crystal  space group  method  remark  result
AlP (110) deposited on CuAlS2 (101)  -  r2SCAN+rVV10  -  work of separation W_sep 0.712 J/m^2; closest atomic contact across the interface 2.16 angstrom; interfacial dipole energy -0.284 eV
Be2HfF8  #118  G0W0 with spin-orbit coupling  -  calculated bandgap energy 12.16 eV
LuN (100) deposited on Sc2O3 (100)  -  r2SCAN+rVV10 with HSE06 band edges  -  valence band step from Sc2O3 to LuN 2.87 eV; conduction band step from Sc2O3 to LuN -1.75 eV
Fm-3m SrF2(110) on P42/nmc Zn3P2(100)  -  r2SCAN+rVV10  -  work of separation W_sep 0.748 J/m^2; closest atomic contact across the interface 2.06 angstrom; interfacial dipole energy -2.68 eV
Zr6Re6AlSi5  #189  DFT (r2SCAN)  -  crystal density 10.44 g/cc; E_compound − E_competing phases 33 meV/atom; crystal binding energy relative to isolated atoms 6.66 eV atom⁻¹; density of states at the Fermi level 0.38 per eV per atom
I4/mmm Ba2ZrO4(001) on Pm-3m BaZrO3(100)  -  r2SCAN+rVV10 with HSE06 band edges  -  valence band step from BaZrO3 to Ba2ZrO4 0.0950 eV; conduction band step from BaZrO3 to Ba2ZrO4 0.0258 eV
junction between GaN and InxGa1−xN (x = 0.375) (substrate: In0.125Ga0.875N(10−10))  -  HSE06+SOC  -  conduction band step from GaN to In0.375Ga0.625N -0.762 eV; calculated band gap of GaN 2.98 eV; calculated band gap of In0.375Ga0.625N 1.98 eV
V3Cr  #166  DFT (r2SCAN)  -  formation energy per atom 0.01 eV atom⁻¹
Pb3BiGaZrTi2O12  P42mc  DFT (r2SCAN)  -  calculated bandgap energy 1.90 eV
monolayer WS2 on TaS2  -  r2SCAN+rVV10  -  unrelaxed work of adhesion 0.299 J/m^2; interlayer distance 3.31 angstrom; work function Φ of the contact 6.14 eV; E_vac(with sheet) − E_vac(without sheet) -0.330 eV
YN (100) deposited on Ho2O3 (100)  -  r2SCAN+rVV10 with HSE06 band edges  4f levels left out  valence band step from Ho2O3 to YN 2.93 eV; conduction band step from Ho2O3 to YN -1.55 eV
Na2AlSi3ON5  #144  DFT (r2SCAN)  -  formation energy per atom -1.49 eV atom⁻¹
CuInSe2 (110) deposited on ZnSnAs2 (110)  -  r2SCAN+rVV10 with HSE06 band edges  -  valence band step from ZnSnAs2 to CuInSe2 -0.342 eV; conduction band step from ZnSnAs2 to CuInSe2 -0.244 eV
junction between Si1−xGex (x = 0.875) and GaP1−xSbx (x = 0.5) (substrate: GaAs(110))  -  HSE06+SOC  -  valence band step from GaP0.5Sb0.5 to Si0.125Ge0.875 0.117 eV; calculated band gap of Si0.125Ge0.875 0.764 eV; calculated band gap of GaP0.5Sb0.5 1.06 eV
Pd4Al9O16  #164  DFT (r2SCAN)  -  formation energy per atom -2.59 eV atom⁻¹
GaAs (110) deposited on ScAlO3 (100)  -  r2SCAN+rVV10  -  work of separation W_sep 0.585 J/m^2; closest atomic contact across the interface 1.96 angstrom; interfacial dipole energy 0.750 eV
HfSiO4 (101) deposited on SiGe (110)  -  r2SCAN+rVV10 with HSE06 band edges  -  valence band step from SiGe to HfSiO4 -3.02 eV; conduction band step from SiGe to HfSiO4 3.26 eV
Ti3Se4 (10-10) on SrF2 (111)  -  r2SCAN+rVV10 with HSE06 band edges  this method failed a lab check: a barrier's change between two metals on one substrate  electron barrier height 2.10 eV; hole barrier height 6.97 eV
NaCl (100) deposited on AlAs (110), fit 2  -  r2SCAN+rVV10 with HSE06 band edges  -  valence band step from AlAs to NaCl -3.46 eV; conduction band step from AlAs to NaCl 1.24 eV
P6422 TaSi2(0001) on I4mm BaSrTi2O6(110) [perovskite (100)]  -  r2SCAN+rVV10 with HSE06 band edges  this method failed a lab check: a barrier's change between two metals on one substrate  electron barrier height 0.343 eV; hole barrier height 2.96 eV
junction between Ge1−xSnx (x = 0.09375) and Si1−xGex (x = 0.53125) (substrate: Si0.25Ge0.75(001))  -  HSE06+SOC  -  conduction band step from Ge0.90625Sn0.09375 to Si0.46875Ge0.53125 -0.190 eV; valence band step from Si0.46875Ge0.53125 to Ge0.90625Sn0.09375 0.598 eV; calculated band gap of Ge0.90625Sn0.09375 0.428 eV; calculated band gap of Si0.46875Ge0.53125 0.836 eV
ScSe (100) deposited on KF (100)  -  r2SCAN+rVV10  -  closest atomic contact across the interface 2.34 angstrom; interfacial dipole energy 3.85 eV
Pnma Ru4Si3(001) on Fm-3m SrO(100)  -  r2SCAN+rVV10  -  closest atomic contact across the interface 1.69 angstrom; interfacial dipole energy 2.63 eV
Li7CuTe2O10  P-1  DFT (r2SCAN)  -  V/N 9.7 A^3/atom
LaY2BiTa2O12  P2/c  DFT (r2SCAN)  -  ε_∞ (r2SCAN) 4.56
AlGaN2 (100) [wurtzite (11-20)] deposited on TiO2 (101) (I41/amd)  -  r2SCAN+rVV10 with HSE06 band edges  -  valence band step from TiO2 to AlGaN2 1.88 eV; conduction band step from TiO2 to AlGaN2 2.68 eV
HfTa3N6(30-1) slab  #11  DFT (r2SCAN)  -  vacuum work function 4.76 eV
Au (100) on Zn2SnO4 (010) [spinel (110)]  -  r2SCAN+rVV10 with HSE06 band edges  this method failed a lab check: a barrier's change between two metals on one substrate  electron barrier height 0.868 eV; hole barrier height 1.95 eV
CaWO4 (001) deposited on SrWO4 (001)  -  r2SCAN+rVV10 with HSE06 band edges  -  valence band step from SrWO4 to CaWO4 0.0613 eV; conduction band step from SrWO4 to CaWO4 -0.307 eV
Fm-3m TaN(100) on C2/m In2Si2O7(010), fit 2  -  r2SCAN+rVV10  -  closest atomic contact across the interface 2.01 angstrom; interfacial dipole energy -0.697 eV
GaAs (110) deposited on Bi2OS2 (001), fit 2  -  r2SCAN+rVV10  -  work of separation W_sep 0.462 J/m^2; closest atomic contact across the interface 2.48 angstrom; interfacial dipole energy 0.220 eV
Pm-3n V3Si(110) on Pm-3m SrTiO3(110)  -  r2SCAN+rVV10 with HSE06 band edges  this method failed a lab check: a barrier's change between two metals on one substrate  electron barrier height 0.0819 eV; hole barrier height 3.25 eV